Calculated properties

Q: What does r²SCAN+D4 give for CsHgSe₂Zn (space group Cmme)?
A: The E_f is -0.7 eV atom⁻¹.

Q: What does DFT-PBEsol give for Ag₂F₁₄Hf₂Zn (space group C2/m)?
A: The E_f is -2.7 eV atom⁻¹.

Task: estimate the DFT (r2SCAN) result for NaInAsH (space group P63mc).
Answer: E_f -0.4 eV atom⁻¹

Q: What does SevenNet-l3i5 (machine-learned potential) give for Fe₇Mn₃Pd₂Pt₂ (space group P4mm) (remark: not the ground state)?
A: The E_f is -0.2 eV atom⁻¹.

Task: estimate the MACE-MPA-0 (machine-learned potential) result for Al₃CoHf₂ (space group Cmmm).
Answer: E_f -0.3 eV atom⁻¹

Q: What does SOGGA give for NaCuCoTeSe (space group P3m1) (remark: doubtful: it includes the strain energy of another functional's geometry)?
A: The E_f is -0.2 eV atom⁻¹.

Task: estimate the r²SCAN+rVV10 result for Sn2CuO3 (space group P21/m).
Answer: E_f -1.1 eV atom⁻¹

Q: What does r²SCAN+rVV10 give for GaO₃V (space group P6₃/mmc) (remark: doubtful: it includes the strain energy of another functional's geometry)?
A: The E_f is -2.4 eV atom⁻¹.

Task: estimate the DFT (r2SCAN) result for TiFe4In (space group F-43m) (remark: doubtful).
Answer: E_f -0.1 eV atom⁻¹

Q: What does BLYP give for Pb3SeTe2 (space group P-3m1)?
A: The E_f is -0.5 eV atom⁻¹.

Q: What does DFT (LDA) give for Ga₂In₃P₅ (space group I4̄m2) (remark: doubtful: it includes the strain energy of another functional's geometry)?
A: The E_f is -0.3 eV atom⁻¹.

Q: What does DFT (r2SCAN) give for Hg₄Se₂SnTe₃ (space group R3̄m)?
A: The E_f is -0.1 eV atom⁻¹.

Task: estimate the hybrid DFT (HSE06) result for AgCo₇CuSn₃ (space group Imm2).
Answer: E_f -0.1 eV atom⁻¹

Q: What does RPA@PBEsol give for CLiMn₃ (space group Pm3̄m) (remark: doubtful: it includes the strain energy of another functional's geometry)?
A: The E_f is 0.1 eV atom⁻¹.

Task: estimate the DFT-PBEsol result for Cu2MoO4 (space group Fd-3m).
Answer: E_f -1.2 eV atom⁻¹

Task: estimate the DFT-PBEsol result for Pb4ZnS4Te (space group I4/m).
Answer: E_f -0.4 eV atom⁻¹

Task: estimate the AM05 result for In₃La₃Te₈Zr (space group R3̄m) (remark: doubtful: it includes the strain energy of another functional's geometry).
Answer: E_f -1.0 eV atom⁻¹

Q: What does DFT (LDA) give for Cs3NaTe4 (space group Immm) (remark: doubtful: it includes the strain energy of another functional's geometry)?
A: The E_f is -0.8 eV atom⁻¹.

Q: What does rev-vdW-DF2 give for bismuth triselenide (space group P3̄m1)?
A: The E_f is -0.4 eV atom⁻¹.
When Bi2Se3 (R-3m) is measured, the formation enthalpy is -140.2 kJ/mol, or -0.2906 eV/atom (298 K).

Q: What does DFT (LDA) give for InY₂Zn₂ (space group P4/mbm) (remark: doubtful: it includes the strain energy of another functional's geometry)?
A: The E_f is -0.5 eV atom⁻¹.

Task: estimate the hybrid DFT (HSE06) result for Hg₃Mg₂S₇Zn₂ (space group R3m).
Answer: E_f -0.8 eV atom⁻¹

Task: estimate the PET-OMat-S (machine-learned potential) result for TaZn₃ (space group P6̄m2).
Answer: E_f 0.0 eV atom⁻¹

Q: What does DFT (r2SCAN) give for Al₃S₂ (space group R3̄m)?
A: The E_f is -0.4 eV atom⁻¹.

Task: estimate the DFT-PBEsol result for Mg₂O₆Sn₃Zn (space group Cm).
Answer: E_f -1.7 eV atom⁻¹